We ran DFT (r2SCAN) on Au3Ag (Pmm2) and found that its mean density of states in a window of roughly ±0.2 eV centred on E$_{F}$ is 0.309 states/eV per atom and its average v$_{F}$ is 11.14 10⁵ m/s. When KRb3Ag4Se4 (I4mm) is calculated with hybrid DFT (HSE06), the crystal density is 5.122 g/cm3, the average distance from each atom to its closest neighbor is 3.017 Å, the length of lattice vector a is 6.543 Å, the cell length c is 15.79 Å, the avg. distance from K to its 9 NNs is 3.451 Å and the avg. distance from Rb to its 9 NNs is 3.515 Å.